Calculated properties

| Compound | Case | Theory | Remark | ²⁹Si isotropic hf coupling (A_xx + A_yy + A_zz)/3 [MHz] | Axial component b of the ²⁹Si hyperfine tensor (A∥ = a + 2b) [MHz] |
|---|---|---|---|---|---|
| Si | pair made of a substitutional Sn atom and a substitutional In atom, charge 0, spin 1/2, about C3v symmetry, nucleus: Si with 4 Si at 2.35 to 2.36 Å, 3.76 Å from the atom with the most spin, mean of 3 alike | hybrid DFT (HSE06) | the isotropic part lacks core polarization | -10.8 | -4.32 |